gas-phase ion-pair formation e⁻ + RuCpH → RuH⁺ + Cp⁻ + e⁻
functional: CCSD(T)//ωB97X-D3(BJ)
remark: not checked against measurements; some of this molecule's thresholds have a large triples correction; a ground state's spin is unsure
thermochemical threshold E_th(0 K): 10.42 eV

dissociation of adsorbed CH2CO into adsorbed CH2C and O on Mo(110)
functional: rev-vdW-DF2
remark: this method missed its lab check
E_TS − E_IS, with the adsorbed reactant as initial state: 0.46 eV
apparent activation energy relative to the gas-phase reactant: -2.36 eV

adsorbed CH on the Si-terminated (111) surface of CoSi2 at a preadsorbed Si coverage of 13.5 atoms nm⁻², A = 1.12 nm²
functional: r2SCAN+rVV10//rev-vdW-DF2
remark: the same calculation in rev-vdW-DF2 missed its lab check on clean surfaces
ΔE_form (ref. CH4(g) and H2(g)): 0.79 eV
adsorption energy penalty vs. the clean surface (positive = weaker binding): -1.11 eV

Si(110) covered by a monolayer of hydrogen (one atom bound to each uppermost Si), PCl3 adsorbed, supercell area of 1.25 nm²
functional: r2SCAN+rVV10
d_min(P_molecule–Si_surface): 3.51 Å

a-InGaZnO (In:Ga:Zn = 2:1:2), O atom (bonded to 2 In and 2 Zn; 3.28 Å from the defect) at interstitial H (charge -1; as H on metal; nearest metals Ga at 1.7 Å, In at 1.9 Å, In at 3.0 Å, Ga at 3.0 Å and In at 3.2 Å)
functional: HSE06 on r2SCAN geometries
remark: such values missed their lab check; a learned potential made the glass; usually not the lowest form at this charge
¹⁷O quadrupolar coupling constant C_Q: -1.97 MHz

reaction Co(CO)* → Co* + CO* on Co/Si-terminated CoSi(100) precovered with 13.7 Si per nm², A = 1.17 nm²
functional: RPBE//rev-vdW-DF2
remark: the barrier may be too high, as the path starts above the reactants' lowest state; the saddle has no imaginary mode on a rigid slab
E_TS − E_IS, with the adsorbed reactant as initial state: 1.75 eV

the reaction Ir(acac)* → Ir* + acac* on Ir(111), acac: acetylacetonate
functional: r2SCAN+rVV10//rev-vdW-DF2
remark: the same calculation in rev-vdW-DF2 missed its lab check
E_TS − E_IS, with the adsorbed reactant as initial state: 1.30 eV

H at the coincidence interface of Rh(111) with two sheets of graphene, most stable site, one solute atom per 0.81 nm², matched at 13:16 surface cells, rotated by 13.9°, graphene strained by -1.6% and -1.6%
functional: r2SCAN+rVV10
remark: an idealized interface, with no sites tried inside the graphene
shortest H-Rh distance from the solute: 1.82 Å
Bader charge of the H solute: -0.19 e
Voronoi volume of the H solute: 11.5 Å^3

2H-MoSe2 (P63/mmc) with 12.5% of the Mo atoms replaced by Nb (2.0×10²¹ cm⁻³), periodically doped bulk layered solid, neutral dopants, cell held at the pristine r2SCAN+rVV10 size and shape, no spin-orbit interaction
functional: HSE06 on r2SCAN+rVV10 geometries
remark: not checked against measurements
Fermi-surface band velocity as a fraction of the undoped band's, corrected for folding by the dopant superlattice: 1.05
spectral weight of the unfolded band at the Fermi surface: 90 %
Nb band character at E_F: 7.3 %
fraction of the band on the replaced host atom prior to doping, at the Fermi surface: 9.2 %

copper (Fm-3m), pair of boron and hydrogen interstitials, 108-site cell, d(B–H) = 3.72 Å, 1 host neighbor in common, CN(B–Cu) = 6, CN(H–Cu) = 6
functional: PBEsol on rescaled r2SCAN geometries
remark: not checked against measurements; the lone B has another site of nearly the same energy
pair binding energy (positive when binding is favorable): -0.022 eV

dissociation of [Bi(H2O2)(OH)(H2O)4]²⁺ into [Bi(HO2)(OH)(H2O)3]⁺, H2O and H⁺ in water, ligand, in any protonation state: peroxide
functional: PBE0-D3(BJ)/SMD//B3LYP-D4 with no outer waters and a literature proton hydration energy
remark: the same calculation in ωB97M-V/SMD missed its lab check; the method's mean absolute error on like measurements is 4.1 log units
pKa (25 °C): -1.0

gas-phase reaction HfI4 + Si(OH)(OSiH3)3 → Hf(OSi(OSiH3)3)I3 + HI, second reactant: a molecular model of a lone silanol; surface modeled: silica
functional: PBE0-D3(BJ)//ωB97X-D3(BJ)
remark: not checked against measurements; another of the model's groups binds in the highest saddle, which may lie too low
enthalpic barrier at 298 K from infinitely separated reactants along the singlet reaction path: -20.7 kJ/mol